Computed values

formula; symmetry; system; method; remark; result
O in place of N at the 180° domain wall on (21-30) in wurtzite AlN; -; an IDB* with a kink every 2½ cells, whose step moves those kinks, charge +1, one defect per 123 Å² of wall; LDA on r2SCAN+rVV10 geometries; not checked against measurements; energy barrier for moving the defect-free domain wall over the same wall area 1.448 eV
OH-containing amorphous SiO2 (OH/Si molar ratio 1/6, cell composition Si36O75H6); -; reaction Si-OH + H2O → Si-OH + H2O of one molecule with one Si-OH bond, at one 1.62 Å bond picked as typical, with the attacked Si bonded to 4 O, and the leaving O to 1 H and 1 Si at an angle of 118° to the bond, before the molecule comes; r2SCAN+rVV10; the glass is a bond-switching model; "net Bader charge of the silicon atom under attack 3.26 e; net atomic charge of the leaving O from Bader analysis -1.46 e"
monoclinic ZrO2; P21/c; Ta on Zr's site next to interstitial H, charge 0, C1 symmetry; HSE06 at r2SCAN's lattice; -; d(H–Ta) at the defect 1.737 Å
TiN(111):F (one F in each N site of the next layer to grow); -; MoF6 adsorbed, 0.93 nm² cell; r2SCAN+rVV10; "not checked against measurements; includes a rearrangement of the surface"; adsorption energy for molecular (undissociated) adsorption, negative if favorable -2.11 eV